| Crystal | Space group | System | Theory | Remark | E_form [eV] |
|---|---|---|---|---|---|
| alpha-aluminum sulfide | - | neutral Al vacancy defect (5-fold site), Al-rich environment, 30 atoms per supercell | r2SCAN | doubtful: it includes the strain energy of another functional's geometry | 5.89 |
| CoPtO2 delafossite | - | neutral Pt antisite on the Co site, 28-atom supercell, referenced to the pure elements | PBE | doubtful: it includes the strain energy of another functional's geometry | 4.28 |
| Pb3SSeTe | P3m1 | neutral Cu interstitial, 24-atom supercell, referenced to the pure elements | PET-OMat-S (machine-learned potential) | - | 0.82 |
| Ti3Se4Te2 | P-3m1 | neutral Ti vacancy defect (next to 6 Te), 36-atom supercell, referenced to the pure elements | PET-OMat-S (machine-learned potential) | doubtful: it includes the strain energy of another functional's geometry | 3.02 |